compound; space group; case; theory; remark; result
beta-Ga2O3; C2/m; interstitial Fe, charge +3, 5 unpaired electrons, no free-carrier scattering, 1e20 defects/cm³, averaged over directions; HSE06 (partly with r²SCAN force constants) + T-matrix and Boltzmann transport; "the same calculation in r2SCAN missed its lab check on dopants that give free carriers; the defect's scattering is probably a little low; leaves out scattering by the defect's spin or reorientation; rough, as a distortion around the defect is nearly unstable"; lattice thermal conductivity κL at 300 K with the defect modeled as a massless force-constant perturbation 10.8 W/m·K
elementary step (CH3)3CNH2(ads) → (CH3)3CNH(ads) + H(ads) on Mo(110) at a toluene precoverage of 1.1 nm⁻²; -; surface cell area 1.75 nm²; harmonic transition-state theory on r²SCAN+rVV10//rev-vdW-DF2; "the same calculation in rev-vdW-DF2 missed its lab check on clean surfaces' barriers; may be too fast, as any rise to the separated fragments isn't counted"; "log10 k_fwd (s⁻¹) at 200 °C 8.0; log10 k_fwd (s⁻¹) at 300 °C 8.8; log10 k_fwd (s⁻¹) at 400 °C 9.4"
ZrHfO4; #7; yttrium dopant on a zirconium site (Y_Zr), polar orthorhombic phase, Hf and Zr in alternate (001) planes, charge 0, spin 1/2, about C1 symmetry, nucleus: Y with 7 O at 2.15 to 2.38 Å, part of the defect, 2.38 Å from the atom with the most spin; r²SCAN on HSE06 geometries; a lower, rearranged state exists; Voronoi spin population of the atom -0.002 electrons
short-circuited Mo(110)/wurtzite Al0.67Sc0.33N(0001)/Mo(110) capacitor; -; 8 cation planes thick, ordered alloy with zigzag chains of the rarer cation, bcc Mo strained to fit the film, abrupt single-domain model, with Al in place of the metal of the electrode's first plane at its top interface, polarized away from the top interface, at the interface that the polarization points toward; r²SCAN+rVV10; "not checked against measurements; an electrode reconstructed"; "surface density of contacts between the film's N and the electrode's Mo 1.2 per nm²; shortest N(film)–Mo(electrode) distance 2.61 Å; mean contact distance between the film's nitrogen and the electrode's molybdenum atoms 2.61 Å; surface density of contacts between the film's Al and the electrode's Mo 19.3 per nm²; shortest Al(film)–Mo(electrode) distance 2.75 Å; mean contact distance between the film's aluminum and the electrode's molybdenum atoms 3.00 Å"
reaction of HF with GeH2F–SiH3 (model compound for SiGe) that cleaves the Ge–Si linkage in aqueous solution; -; direct mechanism with no adduct intermediate, 3 additional explicit waters, etchant concentration 1 mol/L; LC-ωPBE-D3(BJ)/SMD//B3LYP-D4; this method missed its lab check; "Gibbs free energy of the reactant complex relative to the separated reactants at 25 °C 22.3 kJ mol⁻¹; Gibbs energy at 25 °C of the activated complex (formation of Ge–F, rupture of Ge–Si, 3 hydrogen transfers) taking the separated reactants as zero 169.3 kJ mol⁻¹; product-complex free energy at 25 °C, referenced to the free reactants 4.0 kJ mol⁻¹"
Si-for-C substitution in the near-interface region of the SiO2/4H-SiC(11-20) stack; -; interface 1, 6.8 Å deep in SiC (4H polytype), site with Si coordination number 4; HSE06 hybrid DFT; "one site in one model; this method missed its lab check"; disproportionation energy U_eff for 2 D^q → D^(q+1) + D^(q−1), q = +1 0.49 eV
Hf(NMe2)4 adsorbed on bare monoclinic ZrO2(001); -; molecular adsorbate, areal density 0.93 nm⁻²; r²SCAN+rVV10; "not checked against measurements; partly dissociated, with a bond stretched by over 18%; the clean slab may have lower forms"; E_ads (negative for stable adsorption) -4.70 eV
GaN; -; silicon-fluorine pair (Si_Ga–F_i), charge 0, Cs symmetry, local vibrational mode: the 7th highest of 10 found about its light atoms, shared by the defect's F and Si, in a phonon gap; r2SCAN meta-GGA; further local modes may be missing; "fraction of the mode's kinetic energy localized on the defect's F atom 0.30; fraction of the mode's kinetic energy localized on the defect's Si atom 0.24; squared amplitude of the normalised mass-weighted eigenvector on one N atom at a distance of 1.84 Å from the defect Si 0.12; squared amplitude of the normalised mass-weighted eigenvector on one N atom at a distance of 1.85 Å from the defect Si 0.06; fraction of the mode's kinetic energy on an N atom 1.83 Å from the defect's Si (larger fraction of 2 such atoms) 0.04; fraction of the mode's kinetic energy on an N atom 1.83 Å from the defect's Si (smaller fraction of 2 such atoms) 0.04"
gaseous Zr(NH2)3; -; name: triamidozirconium; binary-encounter-Bethe (BEB) theory on G0W0 levels//ωB97X-D3(BJ); not checked against measurements; "Maxwellian EII rate coefficient at kT_e = 2 eV 1.8e-15 m³/s; Maxwellian EII rate coefficient at kT_e = 3 eV 8.1e-15 m³/s; Maxwellian EII rate coefficient at kT_e = 5 eV 3.4e-14 m³/s; Maxwellian EII rate coefficient at kT_e = 10 eV 1.3e-13 m³/s"
W2N; #141; iron dopant on a tungsten site (Fe_W); optB86b-vdW on r²SCAN geometries; "not checked against measurements; the host's order may not be its lowest"; heat of solution of iron (references: bulk Fe and bulk W) -0.16 eV
alpha-cristobalite SiO2 (101) surface carrying 4.9 × 10¹⁴ single silanols/cm²; -; "band of the symmetric Mo-O stretch of OH bonded to Mo (mixed with the motion of the slab's own bonds; one mode per cell) at the reacting site after the step O-MoCl3(OH)* + H2O → O-MoCl2(OH)2* + HCl (earlier: MoCl5 binds at O-H and loses Cl as HCl, then H2O replaces the grafted group's Cl with OH, releasing HCl), cell area 1.6 nm²"; r²SCAN+rVV10; "the product may have lower forms; less sure, as it couples to atoms that were held"; fraction of the band's vibrational character from the assigned motion 48 %
gaseous SnC2H6S in the saturated vapor over solid Sn3(Me)6S3; -; molecular crystal, space group P21/c, 8 formula units per primitive cell; r²SCAN-D4//rev-vdW-DF2; "the same calculation in rev-vdW-DF2 missed its lab check on differences between like compounds; melting and decomposition are ignored; this method overstates metal-organics' vapor pressures, on average over tenfold"; mole fraction in the saturated vapor at a total pressure of 1 Torr 3.4e-18
Y adatom on Pd(111); -; -; transition-state theory on r²SCAN+rVV10 with PBEsol's prefactor; "this method missed its lab check on barriers; the slab's magnetism may be an artefact"; "k_hop per path along the easiest direction (T = 25 °C) 3.1e+10 s⁻¹; k_hop per path along the easiest direction (T = 100 °C) 7e+10 s⁻¹"
rutile SnO2; #136; vanadium dopant on a tin site, charge 0, spin 1/2, about D2h symmetry, nucleus: Sn with 6 O at 2.06 to 2.08 Å, 3.7 Å from the atom with the most spin, mean of 4 alike; HSE06 hybrid DFT; the isotropic part lacks core polarization; "¹¹⁹Sn isotropic hyperfine parameter -80.3 MHz; A_dip(¹¹⁹Sn) (A∥ = A_iso + 2A_dip) -2.98 MHz"
amorphous In-Zn oxide (In:Zn = 2:1); -; "In atom (bonded to 5 O; 3.33 Å from the defect) at interstitial H (charge -1; as H on metal; nearest metals Zn at 1.7 Å, In at 2.0 Å, Zn at 2.5 Å, In at 3.1 Å and In at 3.3 Å)"; LAK on r²SCAN geometries; "such values missed their lab check, which had only other elements; a learned potential made the glass; usually not the lowest form at this charge; includes a lasting rearrangement of the glass; the sign means little, as η is near 1"; ¹¹⁵In C_Q -164 MHz
amorphous In-Ga-Zn oxide (In:Ga:Zn = 4:2:3); -; "O atom (neighbours Ga at 2.04 Å (which has 5 O), Zn at 2.06 Å (4 O), In at 2.11 Å (4 O), In at 2.26 Å (6 O); 2.77 Å from the defect) at an O vacancy (charge +2; the missing O was bonded to 1 In, 1 Ga and 1 Zn; nearest metals In at 2.3 Å, Zn at 2.7 Å, Zn at 2.7 Å, Ga at 3.2 Å and Ga at 3.4 Å), 1 eV broadening, energy scale calibrated to ZnO's measured peak"; r²SCAN with a full core hole; "not checked against measurements; a learned potential made the glass; includes a lasting rearrangement of the glass"; "O K-edge XANES peak height (absolute cross section, peak 1 of 3) 0.94 Mb; O K-edge XAS intensity at the top of peak 2 of 3 (as a cross section) 0.76 Mb; O K-edge XAS peak height (absolute cross section, 3rd of 3 peaks) 0.48 Mb"